Simulation summary

[GGA-PBE] Nb2AsP (space group Imm2, No. 44), shear strain of +1.8% between the [100] and [010] directions: energy relative to the unstrained structure = 2.971 meV per atom, shear stress = 3.142 GPa
[LDA] rhombohedral Ni3Se2 (space group R32), -1.5% biaxial strain in the (0001) plane, other dimensions held (remark: without LO-TO splitting): ω_max(Γ) = 310 cm-1
[GGA-PBE] Zn3HgSeSTe2 (space group Cm, No. 8): ΔH_f = -0.46 eV atom⁻¹
[GFN1-xTB (tight binding)] tin silicide SnSi5 (space group I-4m2, No. 119): V/N = 23.4 A^3/atom